Simulation summary

Q: What does r²SCAN give for Na4Y3TiS8 in R-3m, #166?
A: The minimum Ti–S interatomic distance is 2.59 Å, the minimum Y–S interatomic distance is 2.72 Å and the minimum Na–S interatomic distance is 2.86 Å.

Task: estimate the r²SCAN result for CaYPd in C2/m, #12.
Answer: minimum Y–Pd interatomic distance 2.87 Å and minimum Ca–Pd interatomic distance 2.95 Å

Task: estimate the r²SCAN result for CoIrGaAl in F-43m.
Answer: minimum Co–Al interatomic distance 2.55 Å, minimum Co–Ga interatomic distance 2.55 Å and minimum Ir–Ga interatomic distance 2.55 Å

Q: What does r2SCAN+U give for FeGa2VO6 in C2/c?
A: The minimum Ga–O interatomic distance is 1.84 Å, the minimum V–O interatomic distance is 1.84 Å and the minimum Fe–O interatomic distance is 2.11 Å.

Q: What does r²SCAN give for Pa2Co6C in Fm-3m, #225?
A: The minimum Co–C interatomic distance is 1.92 Å and the minimum Pa–Co interatomic distance is 2.71 Å.

Task: estimate the r²SCAN result for Mn2Ni9Ir in P4/mmm, #123.
Answer: minimum Mn–Ni interatomic distance 2.50 Å, minimum Ni–Ir interatomic distance 2.52 Å and shortest Ni–Ni distance 2.52 Å

Task: estimate the r²SCAN result for CaLa2PtAl3Ge2 in Amm2, #38.
Answer: minimum Pt–Al interatomic distance 2.69 Å, minimum Al–Ge interatomic distance 2.85 Å, minimum Ca–Pt interatomic distance 2.96 Å and minimum La–Pt interatomic distance 3.04 Å

Q: What does r²SCAN give for Cs7Cu6F19 in P2_1/c, #14?
A: The minimum Cu–F interatomic distance is 1.87 Å and the minimum Cs–F interatomic distance is 2.96 Å.

Q: What does r²SCAN give for Ca2RuPt3Si4 in P-4m2, #115?
A: The minimum Pt–Si interatomic distance is 2.42 Å, the minimum Ru–Si interatomic distance is 2.42 Å and the minimum Ca–Pt interatomic distance is 3.16 Å.

Task: estimate the r2SCAN+rVV10 result for KCaErCl6 in P-31c, #163.
Answer: minimum Er–Cl interatomic distance 2.61 Å, minimum Ca–Cl interatomic distance 2.73 Å and minimum K–Cl interatomic distance 3.10 Å

Q: What does r²SCAN give for Y2Ir3AuGe4 in P-4m2, #115?
A: The minimum Ir–Ge interatomic distance is 2.38 Å, the minimum Au–Ge interatomic distance is 2.56 Å and the minimum Y–Ir interatomic distance is 3.21 Å.

Q: What does r²SCAN give for LiGa(CO3)2 in R-3, #148?
A: The minimum C–O interatomic distance is 1.28 Å, the minimum Ga–O interatomic distance is 1.98 Å and the minimum Li–O interatomic distance is 2.16 Å.

Task: estimate the r²SCAN result for LaRh2Sn in P6_3/mmc, #194.
Answer: minimum Rh–Sn interatomic distance 2.69 Å and minimum La–Rh interatomic distance 3.08 Å

Q: What does r²SCAN give for Ni9Ga2Al in P4/mmm, #123?
A: The minimum Ni–Al interatomic distance is 2.49 Å, the shortest Ni–Ni distance is 2.49 Å and the minimum Ni–Ga interatomic distance is 2.50 Å.

Task: estimate the r2SCAN+rVV10 result for C14H15NO2S2 in P2_1, #4.
Answer: minimum C–H interatomic distance 1.08 Å, shortest C–C distance 1.39 Å, minimum O–S interatomic distance 1.45 Å and minimum N–S interatomic distance 1.55 Å

Task: estimate the r²SCAN result for SrCa2Al in P4/mmm.
Answer: minimum Ca–Al interatomic distance 3.26 Å and shortest Sr–Sr distance 3.83 Å

Q: What does r²SCAN give for Ra3Cu2H8 in R-3m, #166?
A: The minimum Cu–H interatomic distance is 1.62 Å and the minimum Ra–H interatomic distance is 2.82 Å.

Q: What does r2SCAN+rVV10 give for Ba6AgI5 in C2/m, #12?
A: The minimum Ag–Ba interatomic distance is 3.29 Å and the minimum Ba–I interatomic distance is 3.48 Å.

Task: estimate the r2SCAN+rVV10 result for K2AuP in Cmcm, #63.
Answer: minimum Au–P interatomic distance 2.40 Å and minimum K–P interatomic distance 3.27 Å

Task: estimate the r²SCAN result for Eu3WO6Cl3 in P6_3/m, #176.
Answer: minimum W–O interatomic distance 1.92 Å, minimum Eu–O interatomic distance 2.36 Å and minimum Eu–Cl interatomic distance 2.91 Å

Task: estimate the r²SCAN result for ScWMn in Imma, #74.
Answer: shortest W–W distance 2.57 Å, minimum W–Mn interatomic distance 2.62 Å and minimum Sc–Mn interatomic distance 3.04 Å

Task: estimate the r²SCAN result for Ti4NbMn in C2/m, #12.
Answer: minimum Ti–Mn interatomic distance 2.42 Å and minimum Nb–Mn interatomic distance 2.75 Å

Q: What does r2SCAN+rVV10 give for RbYSnS3 in Pnma, #62?
A: The minimum Sn–S interatomic distance is 2.51 Å, the minimum Y–S interatomic distance is 2.68 Å and the minimum Rb–S interatomic distance is 3.32 Å.

Q: What does r²SCAN give for Pr3Sn5 in Cmcm?
A: The shortest Sn–Sn distance is 3.03 Å and the minimum Pr–Sn interatomic distance is 3.20 Å.

Q: What does r²SCAN give for Mo2AlB2 in P4/mbm, #127?
A: The shortest B–B distance is 1.85 Å, the minimum Mo–B interatomic distance is 2.33 Å and the minimum Al–B interatomic distance is 2.36 Å.

Q: What does r²SCAN give for CsRhS2 in R-3m, #166?
A: The minimum Rh–S interatomic distance is 2.43 Å and the minimum Cs–S interatomic distance is 3.37 Å.

Q: What does r²SCAN give for PtAu7 in Fm-3m?
A: The shortest Au–Au distance is 2.90 Å and the minimum Pt–Au interatomic distance is 2.90 Å.

Q: What does r²SCAN give for Hf5Ru4Ir in P4/mmm, #123?
A: The minimum Hf–Ru interatomic distance is 2.79 Å and the minimum Hf–Ir interatomic distance is 2.81 Å.

Task: estimate the r2SCAN+rVV10 result for Na3Ba3Bi2As in P-62m, #189.
Answer: minimum Na–As interatomic distance 3.19 Å, minimum Na–Bi interatomic distance 3.33 Å and minimum Ba–As interatomic distance 3.37 Å

Task: estimate the r²SCAN result for CuCm3SnS7 in P63.
Answer: minimum Cu–S interatomic distance 2.22 Å, minimum Sn–S interatomic distance 2.38 Å and shortest Cm–S bond length 2.77 Å

Q: What does r²SCAN give for ScHfFeCo in F-43m, #216?
A: The minimum Hf–Fe interatomic distance is 2.71 Å, the minimum Sc–Co interatomic distance is 2.71 Å and the minimum Sc–Fe interatomic distance is 2.71 Å.

Task: estimate the r²SCAN result for LaNi3CuZn in P2/m, #10.
Answer: shortest Ni–Ni distance 2.45 Å, minimum Ni–Zn interatomic distance 2.49 Å, minimum Ni–Cu interatomic distance 2.51 Å and minimum La–Ni interatomic distance 2.86 Å